Formula & Symmetry & Functional & Result \\
\hline
Ba2CuAuAs2 & P-6m2, hexagonal & r2SCAN+rVV10 & volume 26 Å³ per atom \\
Hf2ZnB2 & Cmmm & r2SCAN & Im ε_inter at ħω = 3 eV 14; Im ε_inter at ħω = 5 eV 9.8 \\
LiBaCeO3 & Cmcm & HSE06 & computed VBM–CBM gap 1.9 eV \\
BaZn2GeSi & I4mm, tetragonal & r2SCAN & stiffness matrix element C11 116 GPa; stiffness matrix element C12 34.1 GPa; stiffness matrix element C13 41.7 GPa; stiffness matrix element C33 107 GPa; stiffness matrix element C44 55.2 GPa; stiffness matrix element C66 47.1 GPa \\
K3NaPd2F9 & P-3m1, trigonal & r2SCAN & m_e* in the ab plane 7.3 m_0; electron effective mass along the c axis 7.7 m_0 \\
Sr2BiNbO6 & Pn-3 & r2SCAN shifted to the HSE06 gap & static refractive index n(0) 2.23; electronic contribution to the dielectric constant 4.96; index of refraction at 589 nm 2.33; Abbe value 15; direct optical absorption onset E_onset at 1 μm⁻¹ 3.26 eV; computed blueshift of the absorption onset from the bandgap 0.06 eV \\
EuMg5Sb4 & P-3m1 & r2SCAN+rVV10 & magnetization 0.30 T; spin polarisation P(E_F) 88 % \\
Rb2NaTiBr6 & C2/m, monoclinic & HSE06 & maximum absolute site-projected moment within Ti spheres 0.87 Bohr magnetons \\
Sc5GeS5 & C2/m, monoclinic & r2SCAN & Im ε_inter at ħω = 3 eV 6.8; Im ε_inter at ħω = 5 eV 6.7 \\
YCu4Al8 & I4/mmm, tetragonal & r2SCAN & stiffness matrix element C11 210 GPa; stiffness matrix element C12 69.9 GPa; stiffness matrix element C13 62.3 GPa; stiffness matrix element C33 214 GPa; stiffness matrix element C44 67.6 GPa; stiffness matrix element C66 81.8 GPa \\
Sr3PdSn3Ge2 & P-62m, hexagonal & r2SCAN & distance between the nearest palladium and tin atoms 2.94 Å; distance between the nearest tin and germanium atoms 3.00 Å; distance between the nearest strontium and palladium atoms 3.16 Å \\
CrMnP & P-62m & r2SCAN & lightness (L*) 74; CIELAB a* (+ red, − green) 3; colour coordinate b* 4; metric chroma C*_ab 5 \\
Cs2PtCl4F2 & I4/mmm, tetragonal & r2SCAN+rVV10 & distance between the nearest platinum and fluorine atoms 1.97 Å; distance between the nearest platinum and chlorine atoms 2.32 Å; distance between the nearest cesium and fluorine atoms 3.45 Å \\
Sc4Zr3TaN8 & R-3m & r2SCAN & mean Bader charge on scandium atoms 1.79 e; mean Bader charge on zirconium atoms 2.06 e; mean Bader charge on tantalum atoms 2.11 e; mean Bader charge on nitrogen atoms -1.93 e \\
Sn4SbAs5 & I4/mmm & r2SCAN & electronic density of states N(E_F) with SO coupling 0.35 per eV per atom \\
Zr3Fe2Rh & P4/mmm, tetragonal & r2SCAN & stiffness matrix element C11 223 GPa; stiffness matrix element C12 85.7 GPa; stiffness matrix element C13 75.3 GPa; stiffness matrix element C33 221 GPa; stiffness matrix element C44 35.4 GPa; stiffness matrix element C66 50.8 GPa \\